Task: estimate the r2SCAN+U result for Na2NpO4 (space group Pbam).
Answer: mean Bader charge on sodium atoms 0.89 e, mean Bader charge on neptunium atoms 2.79 e and mean Bader charge on oxygen atoms -1.14 e

Task: estimate the r2SCAN+rVV10 result for Re3Te4Br (space group P-1).
Answer: Re 5d PDOS per atom integrated over occupied states 5.9, normalized first moment of the occupied Re 5d projected density of states about the VBM -3.38 eV, Te 5s PDOS per atom integrated over occupied states 1.8, normalized first moment of the occupied Te 5s projected density of states about the VBM -11.47 eV, Te 5p PDOS per atom integrated over occupied states 4.1 and normalized first moment of the occupied Te 5p projected density of states about the VBM -3.26 eV

Task: estimate the r²SCAN result for Zr4CuGa (space group I422).
Answer: heat of formation -0.31 eV atom⁻¹

Task: estimate the r²SCAN result for Sr2Ni4Ga3 (space group Cmce).
Answer: ε2 at 3 eV excluding the intraband (Drude) term 9.8 and ε2 at 5 eV excluding the intraband (Drude) term 5.2

Q: What does r²SCAN give for Ba3CdSb2O9 (space group P-3m1)?
A: The electron eff. mass (ab plane) is 0.21 mₑ and the electron effective mass along [001] is 0.24 mₑ.

Task: estimate the r²SCAN result for MnCu14Al (space group Amm2).
Answer: heat of formation -0.03 eV atom⁻¹

Q: What does r2SCAN + spin-orbit coupling give for TlCrGeSe3 (space group P2_1/m)?
A: The MAE density is 0.027 MJ/m³, the anisotropy energy E_ani is 0.025 meV per magnetic atom and the μ₀M_spin is 0.24 T.

Task: estimate the r2SCAN+rVV10 result for Pd2TiTe6 (space group C2/m).
Answer: unscreened Drude plasma energy 2.55 eV, lowest unscreened intraband plasma energy over electric-field directions 2.14 eV, lowest volume plasmon energy Ep 17.31 eV, solar absorptance at zero transmittance 48 %, VLT (10 nm film) 25 % and hyperbolic bandwidth 0.00 eV

Task: estimate the r2SCAN+rVV10 result for C12H18N2O4 (space group P2_1).
Answer: volume 8.1 Å³/atom

Q: What does r²SCAN give for Au4Zn3 (space group R-3m)?
A: The 400–700 nm absorption cross section per volume of a sphere in water in the small-particle limit is 17 μm²/μm³ and the 700–1350 nm absorption cross section per volume of a sphere in water in the small-particle limit is 1.1 μm²/μm³.

Task: estimate the r2SCAN+U result for Ga2VMoO6 (space group C2/c).
Answer: elastic shear modulus 50.2 GPa, modulus of elasticity 136 GPa, Poisson's ratio 0.35, theoretical density 5.14 g/cm3, hydrostatic bulk modulus 144 GPa and elastic anisotropy (universal index) 0.87

Q: What does r²SCAN give for Rb6AgF8 (space group P-1)?
A: The spacing between the uppermost valence band and the next one of like spin is 0.77 eV and the ΔE to VB top of opposite spin is 0.17 eV.

Task: estimate the r²SCAN result for BaAg8Al4 (space group I4/mmm).
Answer: electronic density of states at the Fermi level N(EF) 0.33 per eV per atom

Task: estimate the r2SCAN+U result for K2NaMnF6 (space group I4/mmm).
Answer: mean atoms-in-molecules (AIM) basin volume for K 19.0 Å³, mean atoms-in-molecules (AIM) basin volume for Na 7.3 Å³, mean atoms-in-molecules (AIM) basin volume for Mn 7.3 Å³ and mean atoms-in-molecules (AIM) basin volume for F 15.0 Å³

Task: estimate the r²SCAN result for Sc2SbSe (space group P-6m2).
Answer: mean imaginary part of the interband dielectric function from 800 to 2500 nm 8.6

Task: estimate the r²SCAN result for YNi4Sn12 (space group Im-3).
Answer: Y-site Vzz 0.00 ×10²¹ V/m², Ni-site Vzz 0.76 ×10²¹ V/m², Ni quadrupolar asymmetry parameter ηQ 0.00, Ni quadrupolar coupling constant CQ (absolute value) 2.98 MHz, highest-frequency Ni NQR line 1.49 MHz and Sn-site Vzz -13.4 ×10²¹ V/m²

Task: estimate the r2SCAN+rVV10 result for BaPuBr6 (space group R-3).
Answer: hole effective density of states (Nv) at 300 K 2.2e+20 per cm³, spacing between the uppermost valence band and the next one of like spin 0.09 eV and ΔE to VB top of opposite spin 0.32 eV

Task: estimate the r²SCAN result for Hf3CrAl3Ge2 (space group P-62m).
Answer: Hf-5d N(EF) per eV per Hf atom 1.29, Cr-3d N(EF) per eV per Cr atom 1.01, Al-3p N(EF) per eV per Al atom 0.14, Ge-4s N(EF) per eV per Ge atom 0.009 and Ge-4p N(EF) per eV per Ge atom 0.14

Task: estimate the r2SCAN + spin-orbit coupling result for AgScSe2 (space group Cm).
Answer: hole-band spin splitting 0.00 meV, spin-splitting parameter α of the valence band 0.06 eV Å and SOC-induced conduction-band spin splitting 0.00 meV

Task: estimate the r2SCAN+rVV10 result for CuSb2F8 (space group C2/m).
Answer: computed smallest direct band-gap energy Eg,dir 1.60 eV and computed SOC-corrected band gap 1.54 eV

Q: What does r2SCAN+U give for suzukiite (BaVSi2O7)?
A: The electron effective mass along [001] is 15 mₑ and the electron effective mass me* along the a direction is 15 mₑ.

Task: estimate the r2SCAN+U shifted to the HSE06 gap result for MnTi2SbO8 (space group Cmmm).
Answer: n(0) 2.22, clamped-ion dielectric permittivity ε(∞) 4.91, refractive index at 589 nm 2.30, long-wavelength birefringence 0.216, Δn at 589 nm 0.236 and direct absorption onset at α = 1 μm⁻¹ 2.83 eV

Task: estimate the r2SCAN+U+rVV10 result for K3AgMn2Br9 (space group P-3m1).
Answer: Br 4p PDOS per atom integrated over occupied states 5.6 and occupied Br 4p band center relative to the Fermi level -2.30 eV

Task: estimate the r²SCAN result for Sc5Co4Ni (space group P4/mmm) (remark: metallic, and in good metals electrons carry most of the heat).
Answer: bulk-to-shear modulus ratio 1.62, longitudinal sound velocity 5.82 km s⁻¹, transverse speed of sound 3.38 km s⁻¹, Debye sound velocity vD 3.75 km s⁻¹, θD 448 K and minimum lattice thermal conductivity 1.1 W/(m·K)

Task: estimate the r²SCAN result for Ca3Ga (space group P4_2/n).
Answer: mean Bader charge on calcium atoms 1.05 e and mean Bader charge on gallium atoms -3.15 e

Task: estimate the r2SCAN+rVV10 shifted to the HSE06 gap result for C9H13N3O4 (space group P-1).
Answer: RI at 589 nm (vibration direction 33° from a) 1.48, index of refraction at 51° to the b-axis for a wavelength of 589 nm 1.81 and refractive index (589 nm, 29° from c) 1.81

Q: What does r2SCAN+rVV10 shifted to the HSE06 gap give for LiCdSBr (space group P3m1)?
A: The direct absorption onset at α = 1 μm⁻¹ is 2.98 eV, the computed offset of the absorption onset above the band gap is 0.02 eV, the direct absorption onset at α = 10 μm⁻¹ is 3.83 eV, the absorption coefficient at 589 nm from direct transitions is 0.00 per μm and the maximum theoretical PV efficiency for a 0.5-micrometer-thick absorber (direct absorption only) is 4.7 %.

Task: estimate the r²SCAN result for PdPb2 (space group I4/mcm).
Answer: Drude plasma energy ħΩ_p 5.61 eV, vF,rms 7.73 ×10⁵ m/s, resistivity–mean free path product (ρλ) 12.8 ×10⁻¹⁶ Ω m², plasma frequency along the direction where it is lowest 5.41 eV, ωp,max 5.70 eV and product of bulk resistivity and mean free path (ρ0λ) along the optimal axis 12.3 ×10⁻¹⁶ Ω m²

Task: estimate the HSE06 result for Ba2EuReO6 (space group I4/m).
Answer: computed bandgap energy 0.37 eV

Q: What does r²SCAN give for CaNb(BO3)2 (space group R-3)?
A: The C15 is -9.0 GPa.

Q: What does r²SCAN give for CrPd2 (space group Immm)?
A: The highest spin moment in any atom-centred sphere is 3.31 μ_B.

Task: estimate the r2SCAN+U result for RbUBr4 (space group C2/c).
Answer: uranium site moment 2.71 μ_B